{"formula": "bare α-MoO3(010)", "case": "ligand transfer O* + MoF6 → O-MoF5* + F*, which hands F to a top Mo atom (originally bonded to 6 O), 1.29 nm² cell", "xc": "r2SCAN+rVV10", "remark": "the slab may be too thin", "length of the newly formed F-Mo bond in the product [Å]": 1.90, "length of the newly formed Mo-O bond in the product [Å]": 1.86}
{"formula": "diamond cubic Si", "sg": "Fd-3m", "case": "B on Si's site next to In on Si's site, net spin 1 μB at charge -1 and 0 μB at charge -2", "xc": "DD-r2SCAN", "remark": "the pair isn't bound at some charges; such barriers missed their lab check, and real ones can be far lower", "height of the crossing point above the initial-state minimum in the configuration coordinate diagram, electron capture at q = -1 [eV]": 0.15, "activation barrier for capture of an electron at charge -1, Marcus model [eV]": 0.21, "Marcus-theory energy barrier to hole capture, initial charge -2 [eV]": 0.40}
{"formula": "BCl2Br⁻(g) → BCl2⁻(g) + Br(g)", "xc": "ωB97M-V//ωB97X-D3(BJ)", "remark": "not checked against measurements", "energy change on dissociation at 0 K [eV]": 3.40}
{"formula": "amorphous In-Zn oxide (In:Zn = 1:2)", "case": "In atom (neighbours O at 2.10, 2.16, 2.19, 2.20 and 2.23 Å; nearest metal Zn at 2.95 Å; 2.63 Å from the defect) at an O vacancy holding one H (charge 0; as H on metal; the missing O was bonded to 1 In and 3 Zn; nearest metals In at 1.9 Å, Zn at 1.9 Å, In at 2.4 Å, In at 2.6 Å and Zn at 3.2 Å)", "xc": "HSE06 on r2SCAN geometries", "remark": "not checked against measurements; a learned potential made the glass; it may ionize in a larger cell; this method's Ga and In couplings were 30 to 70% too small in two measured radicals; the isotropic part lacks core polarization; this form is never the stable one in HSE06", "isotropic hyperfine constant A_iso of ¹¹⁵In [MHz]": 51.8, "principal value of A(¹¹⁵In) with the smallest magnitude [MHz]": 48.1, "¹¹⁵In A-tensor principal value (middle by absolute value) [MHz]": 48.7, "largest-magnitude principal value of the ¹¹⁵In hyperfine tensor [MHz]": 58.6}
{"formula": "half-Heusler BiNiZr", "xc": "PBEsol + Boltzmann transport with electron-phonon scattering", "remark": "the same calculation in r2SCAN missed its lab check", "phonon contribution to the electrical resistivity at 295 K [μΩ·cm]": 49.7, "carrier mean free path of the electrons at 295 K, as the ρλ product over the electron-phonon resistivity [nm]": 2.54}
{"formula": "CH3O(ads) → CH3(ads) + O(ads) on Si-terminated RhSi(011) (MnP type, axes b < a < c)", "xc": "r2SCAN+rVV10//rev-vdW-DF2", "remark": "the same calculation in rev-vdW-DF2 missed its lab check", "activation barrier relative to the adsorbed reactant [eV]": 2.42}
{"formula": "Si (Fd-3m) with As on 1.85% of the Si sites (9.2×10²⁰ cm⁻³)", "case": "periodic array of neutral dopants, at the undoped r2SCAN lattice, no spin-orbit coupling", "xc": "HSE06 on r2SCAN geometries", "remark": "this method missed its lab check", "electron optical mass [m₀]": 0.360, "Drude plasma frequency [eV]": 1.88}
{"formula": "orthorhombic TiSi2 (titanium disilicide)", "sg": "Fddd", "case": "exchange of a host Ti atom with a neighboring Ti vacancy, jump length 3.19 Å, fractional displacement (0.25, 0.25, -0.25), axes set so that a < b < c", "xc": "PBEsol + a wind-force scattering model", "remark": "the same calculation in r2SCAN missed its lab check; its sign is often wrong in transition metals", "electromigration wind-force coefficient K, Z*_wind × ρ, with j parallel to the jump vector (negative = force in the direction of electron flow) [μΩ·cm]": -391}
{"formula": "a 3-atom Ir cluster on chlorinated monoclinic HfO2(-111), with 2.3 terminal Cl and 6.9 bridging Cl per nm²", "case": "lowest form found, including any reaction with the surface", "xc": "rev-vdW-DF2", "remark": "the same calculation in r2SCAN+rVV10 missed its lab check; an atom lies within the surface; it reacts with the surface, and a lower structure may well be missing", "average adatom–adatom binding energy per atom of the cluster, isolated-adatom reference (positive = attractive) [eV]": 1.14, "energy per atom above the bulk-metal reference [eV]": 2.25, "E_bind per atom, free-atom reference (positive = stable) [eV]": 5.46}
{"formula": "amorphous Si3N4 with surface densities of 4.3 NH2 and 4.3 NH per nm²", "case": "reaction [C2H3O2]* + RuCpEt(CO)2 → [C2H3O2]Ru(C5H5)Et(CO)* + CO (RuCpEt(CO)2 = dicarbonyl(cyclopentadienyl)(ethyl)ruthenium) at a full inhibitor layer of acetic acid (bound by AcOH + NH2* → C2H3O2* + NH3; 4.3 per nm²), 1.16 nm² supercell", "xc": "ωB97M-V//r2SCAN+rVV10", "remark": "not checked against measurements; from a constrained structure, not a true saddle; its edge-sharing tetrahedra may be unusually reactive; one patch of a glass that a learned potential made; the slab has a lower form", "energy of the transition state with respect to the separated reactants [eV]": 1.31, "activation barrier relative to the adsorbed state [eV]": 2.25}
{"formula": "atomic N on the Si-terminated hexagonal MoSi2(10-11) surface", "case": "N at 1.4 at./nm², strongest binding site", "xc": "RPBE on rescaled rev-vdW-DF2 geometries", "remark": "the same calculation in rev-vdW-DF2 missed its lab check on pure metals", "adsorption energy for NH3(g) + * → N* + 3/2 H2(g) (negative if exothermic) [eV]": 0.72}
{"formula": "Ru(0001), with a full layer of H in fcc hollows", "case": "I atom (bonded to 3 Ru of the surface) of reacted SiI4 (split into I3Si (on Ru) and I (on Ru)), coverage 0.99 per nm²", "xc": "RPBE ΔSCF on r2SCAN+rVV10 geometries", "remark": "its lab check passed, but had no case like this; other products may be lower", "I 3d5/2 core-electron binding energy (CEBE) from E_F on a scale anchored to one measured line [eV]": 619.56}
{"formula": "dissociation of gas-phase SiHFCl⁺ into SiFCl⁺ and H", "xc": "ωB97M-V//ωB97X-D3(BJ)", "remark": "not checked against measurements", "energy change on dissociation at 0 K [eV]": 3.91}
{"formula": "one Na atom on free-standing 1L 1H-MoS2 with a 21.8°-misoriented 5-7 tilt boundary with Mo-Mo bonds", "case": "activated state for permeation through the membrane", "xc": "r2SCAN+rVV10", "d_⊥ from the sheet mid-plane [Å]": 0.00, "electrons lost by Na according to Bader charge analysis [e]": 0.74, "shortest Na-Mo distance [Å]": 2.48, "shortest Na-S distance [Å]": 2.51, "ΔE_def(sheet) [eV]": 1.61}
{"formula": "amorphous hydrogenated silicon carbonitride (a-SiCN:H) containing 21 at.% hydrogen (Si46N32C26H28 model)", "case": "one CO molecule, bottleneck ring of one model cell (11 Si, 7 C, 4 N), center-to-nearest-atom distance 1.87 Å in the undisturbed glass, minimum contact distance 2.07 Å (O···H)", "xc": "r2SCAN on r2SCAN+rVV10 geometries", "remark": "not checked against measurements; the glass is a bond-switching model; for the intact gas, which may also react with the glass", "permeation barrier (highest point on the lowest-barrier path through the glass, relative to the free gas) [eV]": 0.77}
{"formula": "zinc blende GaN with Be on 8.33% of the cation sites and O on 8.33% of the anion sites", "case": "stress-free, one quasi-random Ga44Be4N44O4 cell", "xc": "r2SCAN+rVV10", "remark": "not checked against measurements", "lattice constant a [Å]": 4.448}